Relaxed structures from a DFT study of Fe on B's site at the coherent twin boundary on (111) in BAs (F-43m)

They can include metastable forms and reference structures, such as a clean host or a free molecule. Learned potentials proposed many of the starting structures, and made any amorphous part.

A guest at one site (As144B143Fe, net moment 1 μB), relaxed in r2SCAN:
288
Lattice="10.1496 -5.8599 0 0 11.7198 0 0 0 33.1905" pbc="T T T"
As 8.437 -2.921 2.026
As 3.389 -0.002 2.048
As 6.766 0.002 2.046
As 5.092 2.937 2.028
As 8.463 2.93 2.045
As 0 5.856 2.049
As 3.382 5.856 2.049
As 6.766 5.861 2.047
As 10.144 5.859 2.05
As 1.691 8.778 2.034
As 5.069 8.79 2.045
As 1.69 2.924 2.066
B 10.116 -3.899 2.714
B 5.078 -0.979 2.74
B 8.455 -0.974 2.738
B 3.412 1.958 2.717
B 6.776 1.955 2.738
B 1.691 4.879 2.744
B 5.077 4.885 2.738
B 8.455 4.882 2.741
B 0.002 7.811 2.739
B 3.38 7.81 2.739
B 6.755 7.814 2.737
B 1.692 10.733 2.718
As 9.955 -3.86 4.781
As 5.081 -0.975 4.813
As 8.444 -0.956 4.813
As 3.572 1.989 4.786
As 6.821 1.959 4.813
As 1.69 4.865 4.814
As 5.087 4.898 4.813
As 8.453 4.887 4.813
As 0.007 7.798 4.812
As 3.377 7.794 4.812
As 6.711 7.817 4.812
As 1.698 10.651 4.788
Fe 1.686 1.052 5.442
B 6.761 -1.953 5.505
B 10.119 -1.928 5.507
B 5.172 0.976 5.506
B 8.478 0.983 5.506
B 3.409 3.925 5.508
B 6.772 3.908 5.505
B 10.138 3.889 5.506
B 1.691 6.826 5.505
B 5.052 6.839 5.506
B 8.359 6.838 5.505
B 3.398 9.744 5.506
As 6.764 -1.952 7.578
As 10.144 -1.955 7.578
As 5.087 0.977 7.579
As 8.463 0.977 7.577
As 3.389 3.904 7.579
As 6.77 3.908 7.578
As 1.692 6.831 7.578
As 5.071 6.836 7.577
As 8.447 6.838 7.577
As 0.001 9.765 7.578
As 3.383 9.764 7.578
As 1.696 0.968 7.66
B 8.453 -2.931 8.272
B 3.401 -0.007 8.287
B 6.772 0.001 8.274
B 1.692 2.944 8.284
B 5.081 2.929 8.272
B 8.461 2.929 8.271
B 0 5.857 8.273
B 3.384 5.857 8.273
B 6.763 5.86 8.273
B 10.135 5.854 8.284
B 1.692 8.787 8.269
B 5.073 8.788 8.271
As 8.457 -2.931 10.366
As 3.393 -0.004 10.378
As 6.771 -0.001 10.367
As 1.692 2.936 10.377
As 5.077 2.929 10.366
As 8.458 2.928 10.365
As 0.001 5.86 10.366
As 3.384 5.86 10.366
As 6.764 5.859 10.366
As 10.142 5.856 10.377
As 1.692 8.789 10.365
As 5.076 8.788 10.365
B 6.767 -1.955 11.062
B 10.147 -1.952 11.065
B 1.692 0.975 11.061
B 5.081 0.976 11.066
B 8.46 0.976 11.063
B 3.387 3.908 11.065
B 6.767 3.905 11.062
B 1.692 6.836 11.061
B 5.074 6.836 11.063
B 8.453 6.836 11.066
B -0.001 9.762 11.064
B 3.385 9.762 11.065
As 8.457 -4.883 13.132
As 6.767 -1.954 13.13
As 1.692 0.976 13.13
As 5.078 0.977 13.132
As 8.459 0.976 13.13
As -0.001 3.907 13.132
As 3.385 3.906 13.132
As 6.767 3.906 13.13
As 1.692 6.836 13.129
As 5.075 6.836 13.13
As 0 9.764 13.131
As 3.384 9.764 13.132
B 6.766 -3.907 13.821
B 5.075 -0.978 13.82
B 8.457 -0.977 13.82
B 0 1.953 13.819
B 3.384 1.953 13.819
B 6.768 1.953 13.821
B 1.692 4.883 13.819
B 5.076 4.883 13.82
B 8.458 4.882 13.82
B 0.001 7.812 13.821
B 3.383 7.811 13.821
B 1.692 10.742 13.819
As 6.766 -3.907 15.891
As 1.692 -0.977 15.89
As 5.075 -0.977 15.891
As 8.458 -0.977 15.891
As 0 1.953 15.89
As 3.384 1.953 15.89
As 6.767 1.953 15.891
As 1.692 4.883 15.89
As 5.076 4.883 15.891
As 8.458 4.883 15.89
As 0.001 7.812 15.891
As 3.384 7.812 15.891
B 5.075 -2.931 16.581
B 8.458 -2.931 16.58
B 0 -0.001 16.58
B 3.383 -0.001 16.58
B 6.767 -0.001 16.58
B 1.692 2.929 16.58
B 5.075 2.929 16.58
B 8.459 2.929 16.581
B 0 5.859 16.58
B 3.383 5.859 16.58
B 6.767 5.859 16.58
B 1.692 8.789 16.58
As 5.075 -2.93 18.651
As 8.458 -2.93 18.651
As 0 -0.001 18.651
As 3.383 -0.001 18.651
As 6.767 -0.001 18.651
As 1.692 2.929 18.65
As 5.075 2.929 18.651
As 8.458 2.929 18.651
As 0 5.859 18.651
As 3.383 5.859 18.651
As 6.767 5.859 18.651
As 1.692 8.789 18.651
B 8.458 -4.884 19.34
B 3.383 -1.954 19.34
B 6.766 -1.954 19.34
B 1.692 0.976 19.34
B 5.075 0.976 19.34
B 8.458 0.976 19.341
B 0 3.906 19.34
B 3.383 3.906 19.34
B 6.766 3.906 19.34
B 1.692 6.836 19.34
B 5.075 6.836 19.341
B 0 9.766 19.34
As 8.458 -4.884 21.411
As 3.383 -1.954 21.411
As 6.766 -1.954 21.411
As 1.692 0.976 21.411
As 5.075 0.976 21.411
As 8.458 0.976 21.411
As 0 3.906 21.411
As 3.383 3.906 21.411
As 6.766 3.906 21.411
As 1.692 6.836 21.411
As 5.075 6.836 21.411
As 0 9.766 21.411
B 6.766 -3.907 22.1
B 1.691 -0.977 22.1
B 5.075 -0.977 22.1
B 8.458 -0.977 22.1
B 0 1.953 22.1
B 3.383 1.953 22.1
B 6.766 1.953 22.1
B 1.691 4.883 22.1
B 5.075 4.883 22.1
B 8.458 4.883 22.1
B 0 7.813 22.1
B 3.383 7.813 22.1
As 6.766 -3.907 24.17
As 1.691 -0.977 24.169
As 5.075 -0.977 24.169
As 8.458 -0.977 24.17
As 0 1.953 24.169
As 3.383 1.953 24.169
As 6.766 1.953 24.17
As 1.692 4.883 24.169
As 5.075 4.883 24.17
As 8.458 4.883 24.169
As 0 7.813 24.169
As 3.383 7.813 24.169
B 5.074 -2.93 24.86
B 8.458 -2.93 24.861
B 0 0 24.86
B 3.383 0 24.86
B 6.766 0 24.86
B 1.691 2.929 24.86
B 5.074 2.929 24.861
B 8.458 2.93 24.86
B 0 5.859 24.86
B 3.383 5.859 24.86
B 6.766 5.859 24.86
B 1.691 8.79 24.861
As 5.074 -2.93 26.952
As 8.458 -2.93 26.953
As 0 0 26.952
As 3.382 0 26.952
As 6.766 0 26.952
As 1.691 2.929 26.953
As 5.074 2.929 26.953
As 8.458 2.93 26.952
As 0 5.859 26.953
As 3.383 5.859 26.953
As 6.766 5.86 26.952
As 1.691 8.79 26.953
B 6.766 -3.907 27.647
B 1.691 -0.976 27.648
B 5.074 -0.976 27.645
B 8.458 -0.977 27.648
B 0 1.953 27.648
B 3.382 1.953 27.648
B 6.767 1.953 27.647
B 1.691 4.882 27.647
B 5.074 4.883 27.648
B 8.459 4.884 27.646
B 0 7.813 27.647
B 3.383 7.813 27.647
As 6.765 -3.907 29.714
As 1.691 -0.976 29.715
As 5.072 -0.976 29.711
As 8.457 -0.977 29.715
As 0 1.953 29.716
As 3.382 1.953 29.716
As 6.767 1.953 29.714
As 1.691 4.882 29.714
As 5.074 4.883 29.716
As 8.459 4.884 29.712
As 0 7.812 29.715
As 3.382 7.812 29.714
B 8.457 -4.883 30.403
B 3.382 -1.953 30.402
B 6.762 -1.952 30.399
B 1.691 0.977 30.409
B 5.075 0.977 30.403
B 8.458 0.976 30.405
B 0 3.906 30.406
B 3.382 3.906 30.406
B 6.769 3.908 30.4
B 1.691 6.834 30.402
B 5.074 6.836 30.405
B 0 9.767 30.403
As 8.456 -4.882 32.474
As 10.148 -1.955 32.478
As 6.759 -1.95 32.467
As 1.691 0.976 32.482
As 5.076 0.978 32.473
As 8.458 0.976 32.476
As 3.383 3.905 32.478
As 6.772 3.91 32.468
As 1.691 6.832 32.472
As 5.073 6.836 32.476
As 0 9.766 32.473
As 3.382 9.766 32.472
B 8.446 -2.924 33.151
B 3.385 -0.001 33.167
B 6.765 0.001 33.164
B 1.691 2.928 33.178
B 5.084 2.935 33.153
B 8.46 2.93 33.164
B 0 5.858 33.167
B 3.382 5.858 33.167
B 6.766 5.861 33.165
B 10.147 5.859 33.168
B 1.691 8.785 33.156
B 5.071 8.79 33.163

A guest at one site (As144B143Fe, net moment 1 μB), relaxed in r2SCAN:
288
Lattice="10.1496 -5.8599 0 0 11.7198 0 0 0 33.1905" pbc="T T T"
As 5.075 -2.924 2.045
As 8.459 -2.924 2.045
As 0 0.006 2.047
As 3.383 0.006 2.047
As 6.766 0.006 2.047
As 1.692 2.935 2.047
As 5.075 2.935 2.047
As 8.457 2.936 2.045
As 0 5.866 2.046
As 3.383 5.865 2.047
As 6.766 5.866 2.046
As 1.691 8.796 2.045
B 6.768 -3.899 2.732
B 1.692 -0.97 2.736
B 5.075 -0.97 2.736
B 8.458 -0.97 2.735
B 0 1.96 2.736
B 3.383 1.959 2.736
B 6.766 1.96 2.736
B 10.148 1.96 2.732
B 1.691 4.889 2.735
B 5.075 4.889 2.735
B 8.458 4.89 2.735
B 3.383 7.82 2.734
As 6.768 -3.896 4.799
As 1.691 -0.968 4.806
As 5.075 -0.968 4.806
As 8.458 -0.967 4.804
As 0 1.962 4.806
As 3.383 1.962 4.806
As 6.766 1.962 4.806
As 10.148 1.964 4.799
As 1.691 4.893 4.805
As 5.075 4.893 4.805
As 8.458 4.893 4.804
As 3.383 7.823 4.803
B 8.457 -4.873 5.492
B 3.383 -1.944 5.495
B 6.767 -1.944 5.492
B 10.149 -1.943 5.494
B 1.692 0.986 5.495
B 5.075 0.986 5.495
B 8.459 0.987 5.492
B 3.383 3.917 5.494
B 6.768 3.917 5.494
B 1.688 6.849 5.487
B 5.079 6.849 5.487
B 0 9.775 5.492
As 8.455 -4.871 7.561
As 3.383 -1.941 7.564
As 6.768 -1.943 7.561
As 10.148 -1.942 7.563
As 1.69 0.987 7.564
As 5.076 0.987 7.564
As 8.461 0.988 7.561
As 3.383 3.923 7.561
As 6.768 3.918 7.563
As 10.148 3.917 7.561
As 1.687 6.855 7.552
As 5.079 6.855 7.552
B 10.144 -5.851 8.247
B 6.772 0.009 8.247
B 3.383 5.893 8.224
B 5.076 -2.915 8.255
B 8.457 -2.919 8.256
B 3.383 0.011 8.258
B 1.689 2.943 8.252
B 5.078 2.943 8.252
B 8.459 2.941 8.256
B 0.001 5.872 8.254
B 6.765 5.872 8.254
B 1.69 8.805 8.255
As 10.139 -5.851 10.337
As 5.078 -2.913 10.349
As 6.777 0.009 10.337
As 1.691 2.949 10.342
As 5.076 2.948 10.342
As 0.002 5.872 10.349
As 3.383 5.91 10.299
As 6.765 5.872 10.349
As 1.689 8.807 10.35
As 8.457 -2.919 10.351
As 3.383 0.011 10.351
As 8.459 2.941 10.351
B 8.456 -4.872 11.048
B 3.383 -1.942 11.049
B 10.149 -1.942 11.045
B 1.681 0.985 11.027
B 5.085 0.985 11.027
B 8.46 0.988 11.048
B 6.767 3.918 11.045
B 3.383 3.976 10.966
B 1.69 6.855 11.041
B 5.076 6.855 11.041
B 6.767 -1.94 11.05
B -0.001 9.78 11.05
As 3.383 4.053 12.99
As 6.776 -1.956 13.123
As 3.383 -1.947 13.12
As 1.621 0.936 13.084
As 5.145 0.935 13.085
As 8.471 0.978 13.12
As 0.001 3.912 13.115
As 6.765 3.912 13.115
As 10.139 3.905 13.123
As 8.445 6.838 13.12
As 1.684 6.862 13.115
As 5.081 6.862 13.115
B 6.768 -3.899 13.815
B 10.129 -3.9 13.817
B 5.084 -0.992 13.82
B 8.461 -0.974 13.813
B 6.787 1.96 13.817
B 10.148 1.961 13.815
B 1.678 4.914 13.799
B 5.088 4.914 13.799
B 8.455 4.886 13.813
B 3.383 7.82 13.812
B 1.683 10.728 13.82
Fe 3.383 2.03 13.878
As 5.076 -0.99 15.9
As 8.461 -0.989 15.887
As 0 1.941 15.893
As 6.767 1.941 15.893
As 1.702 4.864 15.88
As 5.064 4.864 15.88
As 8.455 4.871 15.887
As 0.002 7.8 15.889
As 3.383 7.805 15.887
As 6.765 7.8 15.889
As 1.691 10.73 15.9
As 3.384 1.874 16.083
B 8.457 -2.944 16.582
B 6.769 -0.014 16.582
B 1.675 2.919 16.619
B 5.091 2.919 16.62
B 8.459 2.916 16.582
B 0.007 5.842 16.576
B 3.383 5.848 16.577
B 6.759 5.842 16.576
B 10.147 5.846 16.582
B 1.69 8.776 16.584
B 5.076 8.776 16.584
B 3.383 -0.07 16.67
As 8.456 -2.942 18.657
As 3.383 -0.05 18.711
As 6.768 -0.014 18.656
As 1.679 2.922 18.682
As 5.088 2.922 18.682
As 8.46 2.918 18.657
As 0.001 5.845 18.654
As 3.383 5.846 18.652
As 6.766 5.845 18.654
As 10.148 5.846 18.656
As 1.692 8.772 18.661
As 5.074 8.772 18.661
B 6.765 -1.967 19.347
B 8.459 0.964 19.345
B 1.691 6.82 19.346
B 5.075 6.82 19.346
B 8.456 6.823 19.345
B 0.001 9.753 19.347
B 10.14 -1.962 19.362
B 1.689 0.959 19.357
B 5.077 0.959 19.357
B 3.383 3.895 19.351
B 6.776 3.898 19.362
B 3.383 9.729 19.381
As 6.766 -1.965 21.419
As 10.144 -1.962 21.428
As 1.689 0.964 21.425
As 5.078 0.964 21.426
As 8.459 0.965 21.418
As 3.383 3.896 21.422
As 6.772 3.897 21.428
As 1.692 6.823 21.419
As 5.075 6.823 21.419
As 8.457 6.825 21.418
As 3.383 9.74 21.439
As 0 9.755 21.419
B 10.147 -3.918 22.112
B 5.075 -0.991 22.113
B 8.454 -0.986 22.113
B 3.383 1.942 22.109
B 6.769 1.942 22.112
B 1.69 4.872 22.111
B 5.076 4.872 22.111
B 8.461 4.874 22.113
B 0 7.801 22.108
B 3.383 7.792 22.12
B 6.766 7.801 22.108
B 1.691 10.729 22.113
As 10.148 -3.915 24.18
As 5.076 -0.986 24.181
As 8.456 -0.984 24.18
As 3.383 1.944 24.178
As 6.768 1.944 24.18
As 1.691 4.874 24.179
As 5.075 4.874 24.179
As 8.46 4.876 24.18
As 0 7.804 24.177
As 3.383 7.799 24.184
As 6.766 7.804 24.177
As 1.691 10.733 24.181
B 8.457 -2.938 24.869
B 3.383 -0.009 24.869
B 6.766 -0.008 24.871
B 1.691 2.921 24.869
B 5.075 2.921 24.869
B 8.459 2.922 24.869
B 3.383 5.849 24.873
B -0.001 5.852 24.869
B 6.767 5.852 24.869
B 1.692 8.78 24.87
B 5.075 8.78 24.87
B 0 11.712 24.871
As 8.457 -2.935 26.96
As 3.383 -0.005 26.96
As 6.766 -0.005 26.962
As 1.691 2.925 26.96
As 5.075 2.925 26.96
As 8.458 2.925 26.96
As 0 5.855 26.96
As 3.383 5.853 26.962
As 6.766 5.855 26.96
As 1.691 8.784 26.961
As 5.075 8.784 26.961
As 0 11.715 26.962
B 5.075 -0.981 27.655
B 8.458 -0.981 27.655
B 0 1.949 27.655
B 3.383 1.949 27.654
B 6.767 1.949 27.655
B 1.691 4.878 27.655
B 5.075 4.878 27.655
B 8.458 4.879 27.655
B 0 7.809 27.655
B 3.383 7.808 27.655
B 6.767 7.809 27.655
B 1.692 10.739 27.655
As 5.075 -0.978 29.721
As 8.458 -0.978 29.721
As 0 1.952 29.721
As 3.383 1.952 29.721
As 6.766 1.952 29.721
As 1.691 4.881 29.721
As 5.075 4.881 29.721
As 8.458 4.882 29.721
As 0 7.812 29.721
As 3.383 7.812 29.721
As 6.766 7.812 29.721
As 1.691 10.742 29.721
B 8.458 -4.884 30.409
B 3.383 -1.954 30.409
B 6.766 -1.954 30.409
B 1.692 0.976 30.409
B 5.075 0.976 30.409
B 8.458 0.976 30.409
B 0 3.906 30.409
B 3.383 3.906 30.409
B 6.766 3.906 30.409
B 1.692 6.836 30.409
B 5.075 6.836 30.409
B 0 9.766 30.409
As 8.458 -4.881 32.478
As 3.383 -1.951 32.478
As 6.766 -1.951 32.478
As 1.692 0.979 32.479
As 5.075 0.979 32.479
As 8.458 0.979 32.478
As 0 3.909 32.478
As 3.383 3.909 32.479
As 6.766 3.909 32.478
As 1.691 6.839 32.479
As 5.075 6.839 32.479
As 0 9.769 32.478
B 5.075 -2.927 33.167
B 8.459 -2.927 33.167
B 0 0.003 33.168
B 3.383 0.003 33.168
B 6.766 0.003 33.168
B 1.692 2.933 33.168
B 5.075 2.933 33.168
B 8.457 2.933 33.167
B 0 5.863 33.167
B 3.383 5.863 33.168
B 6.766 5.863 33.167
B 1.692 8.793 33.167

A guest at one site (As144B143Fe, net moment 1 μB), relaxed in r2SCAN:
288
Lattice="10.1496 -5.8599 0 0 11.7198 0 0 0 33.1905" pbc="T T T"
Fe 0.001 11.641 0.04
As 8.469 2.95 2.046
As 1.681 8.81 2.046
As 5.072 -2.917 2.054
As 8.457 -2.916 2.067
As 3.384 0.013 2.06
As 6.768 0.013 2.056
As 1.693 2.944 2.067
As 5.078 2.942 2.054
As 0 5.869 2.054
As 3.382 5.873 2.056
As 6.766 5.873 2.06
As -0.001 0.081 2.245
B 6.764 -3.893 2.749
B 5.076 -0.963 2.748
B 3.387 1.967 2.749
B 6.774 1.972 2.743
B 5.074 4.897 2.748
B 0 7.826 2.743
B 3.377 7.832 2.743
B 1.708 -0.964 2.784
B 8.457 -0.962 2.751
B 0 2.023 2.835
B 1.694 4.898 2.751
B 8.442 4.895 2.785
As 6.765 -3.893 4.823
As 1.704 -0.968 4.848
As 5.077 -0.964 4.823
As 8.459 -0.959 4.827
As 3.385 1.967 4.823
As 6.767 1.969 4.82
As 1.692 4.901 4.827
As 5.073 4.896 4.823
As 8.446 4.892 4.848
As 0 7.828 4.819
As 3.383 7.829 4.82
As 0 2.004 4.877
B 8.456 -4.865 5.523
B 3.393 -1.943 5.527
B 6.768 -1.939 5.514
B 1.694 0.995 5.523
B 5.077 0.99 5.511
B 8.458 0.994 5.513
B 0 3.945 5.547
B 3.383 3.921 5.514
B 6.757 3.916 5.528
B 1.693 6.854 5.513
B 5.074 6.85 5.511
B 0 9.779 5.517
As 8.455 -4.87 7.59
As 3.389 -1.944 7.592
As 6.767 -1.941 7.585
As 1.695 0.99 7.59
As 5.076 0.989 7.583
As 8.458 0.991 7.584
As 0 3.933 7.603
As 3.383 3.919 7.585
As 6.761 3.916 7.592
As 5.074 6.849 7.583
As 1.692 6.851 7.584
As 0 9.777 7.587
B 5.078 -2.92 8.28
B 8.458 -2.915 8.28
B 0 0.012 8.276
B 3.386 0.011 8.278
B 6.767 0.012 8.275
B 1.692 2.945 8.28
B 5.072 2.94 8.28
B 8.457 2.942 8.277
B 0 5.881 8.286
B 3.383 5.872 8.275
B 6.764 5.871 8.278
B 1.694 8.802 8.277
As 5.077 -2.922 10.37
As 8.458 -2.92 10.37
As 0 0.009 10.368
As 3.385 0.009 10.369
As 6.767 0.009 10.367
As 1.693 2.94 10.37
As 5.074 2.938 10.37
As 8.458 2.939 10.369
As 0 5.874 10.374
As 3.383 5.869 10.367
As 6.765 5.869 10.369
As 1.693 8.799 10.369
B 8.458 -4.875 11.063
B 3.384 -1.945 11.063
B 6.767 -1.944 11.064
B 1.692 0.985 11.063
B 5.076 0.984 11.064
B 8.457 0.986 11.065
B 0 3.917 11.064
B 3.383 3.915 11.064
B 6.766 3.915 11.063
B 1.693 6.846 11.065
B 5.075 6.844 11.064
B 0 9.775 11.062
As 8.458 -4.878 13.129
As 3.384 -1.948 13.129
As 6.767 -1.947 13.13
As 1.692 0.982 13.129
As 5.076 0.982 13.13
As 8.458 0.983 13.13
As 0 3.913 13.13
As 3.384 3.912 13.13
As 6.767 3.912 13.129
As 1.693 6.843 13.13
As 5.075 6.842 13.13
As 0 9.772 13.129
B 6.767 -3.902 13.817
B 1.692 -0.972 13.817
B 5.075 -0.972 13.818
B 8.458 -0.972 13.818
B 0 1.958 13.817
B 3.384 1.958 13.817
B 6.766 1.958 13.819
B 1.692 4.888 13.818
B 5.075 4.888 13.818
B 8.458 4.888 13.817
B 0 7.818 13.818
B 3.384 7.818 13.819
As 6.767 -3.905 15.887
As 1.692 -0.975 15.887
As 5.075 -0.975 15.887
As 8.459 -0.975 15.887
As 0 1.955 15.887
As 3.384 1.955 15.887
As 6.767 1.955 15.887
As 1.692 4.885 15.887
As 5.075 4.885 15.887
As 8.459 4.885 15.887
As 0 7.815 15.887
As 3.384 7.815 15.887
B 5.075 -2.929 16.576
B 8.458 -2.929 16.576
B 0 0.001 16.576
B 3.383 0.001 16.576
B 6.767 0.001 16.576
B 1.692 2.931 16.576
B 5.075 2.931 16.576
B 8.458 2.931 16.576
B 0 5.861 16.576
B 3.384 5.861 16.576
B 6.767 5.861 16.576
B 1.692 8.791 16.576
As 8.458 -2.932 18.645
As 3.384 -0.002 18.645
As 6.767 -0.002 18.645
As 1.692 2.928 18.645
As 5.076 2.928 18.645
As 8.459 2.928 18.646
As 0 5.858 18.645
As 3.384 5.858 18.645
As 6.767 5.858 18.645
As 1.692 8.788 18.646
As 5.075 8.788 18.645
As 0 11.718 18.646
B 6.766 -1.956 19.333
B 1.692 0.974 19.335
B 5.075 0.974 19.334
B 8.458 0.974 19.334
B 0 3.904 19.334
B 3.384 3.904 19.333
B 6.767 3.904 19.334
B 1.692 6.834 19.334
B 5.075 6.834 19.334
B 8.458 6.834 19.335
B 0 9.764 19.335
B 3.383 9.764 19.334
As 6.766 -1.959 21.402
As 1.692 0.971 21.404
As 5.075 0.971 21.403
As 8.458 0.971 21.403
As 0.001 3.901 21.403
As 3.384 3.901 21.402
As 6.767 3.901 21.404
As 1.692 6.831 21.403
As 5.075 6.831 21.403
As 8.459 6.831 21.404
As 0.001 9.761 21.404
As 3.384 9.761 21.404
B 5.075 -0.983 22.092
B 8.457 -0.984 22.09
B 0 1.947 22.093
B 3.384 1.947 22.092
B 6.767 1.947 22.092
B 1.693 4.876 22.09
B 5.075 4.877 22.092
B 8.459 4.877 22.093
B 0 7.806 22.092
B 3.384 7.807 22.092
B 6.766 7.807 22.092
B 1.692 10.737 22.093
As 5.076 -0.985 24.16
As 8.457 -0.988 24.157
As 0.001 1.944 24.162
As 3.385 1.945 24.161
As 6.767 1.944 24.159
As 1.694 4.872 24.157
As 5.075 4.875 24.16
As 8.459 4.875 24.162
As 0.001 7.802 24.16
As 3.384 7.804 24.159
As 6.766 7.804 24.161
As 1.692 10.734 24.162
B 5.077 2.922 24.85
B 8.458 2.92 24.849
B 0 5.843 24.841
B 1.693 8.779 24.849
B 5.074 8.782 24.85
B 8.458 -2.94 24.851
B 3.385 -0.009 24.851
B 6.767 -0.01 24.852
B 1.693 2.92 24.851
B 3.383 5.85 24.852
B 6.765 5.851 24.851
B 0 11.71 24.854
As 8.457 -2.944 26.943
As 3.386 -0.011 26.942
As 6.767 -0.012 26.945
As 1.694 2.916 26.944
As 5.079 2.92 26.941
As 8.459 2.914 26.939
As 0 5.833 26.927
As 3.383 5.848 26.945
As 6.765 5.848 26.942
As 1.692 8.774 26.939
As 5.072 8.78 26.941
As 0 11.708 26.947
B 5.076 -0.988 27.641
B 8.458 -0.992 27.638
B 0.001 1.942 27.642
B 3.39 1.943 27.632
B 6.767 1.941 27.639
B 1.693 4.868 27.638
B 5.075 4.872 27.641
B 8.456 4.87 27.636
B 0.001 7.777 27.608
B 3.383 7.801 27.639
B 6.761 7.803 27.632
B 1.695 10.73 27.636
As 5.076 -0.988 29.71
As 8.457 -0.994 29.708
As 0 1.943 29.711
As 3.394 1.944 29.696
As 6.768 1.941 29.709
As 1.693 4.866 29.709
As 5.075 4.872 29.711
As 8.457 4.865 29.702
As 0 7.764 29.658
As 3.382 7.801 29.709
As 6.757 7.804 29.697
As 1.693 10.724 29.701
B 0.001 9.697 30.318
B 6.767 -1.967 30.403
B 1.703 0.968 30.38
B 5.077 0.965 30.402
B 8.458 0.958 30.395
B 0.001 3.895 30.404
B 3.384 3.893 30.403
B 6.766 3.895 30.4
B 1.693 6.818 30.395
B 5.073 6.825 30.402
B 8.448 6.828 30.381
B 3.385 9.755 30.399
As 0 9.617 32.345
As 8.388 -4.841 32.443
As 1.763 1.019 32.442
As 6.757 -1.95 32.479
As 5.088 0.975 32.477
As 8.451 0.951 32.472
As 0 3.901 32.478
As 3.394 3.909 32.479
As 6.768 3.901 32.472
As 1.7 6.811 32.472
As 5.062 6.835 32.477
As 3.383 9.761 32.472
B 8.449 -2.914 33.178
B 3.405 -0.006 33.174
B 6.765 -0.008 33.172
B 1.701 2.946 33.178
B 5.078 2.927 33.17
B 8.445 2.899 33.155
B 0 5.853 33.169
B 3.386 5.852 33.172
B 6.746 5.854 33.174
B 1.706 8.759 33.155
B 5.072 8.787 33.17
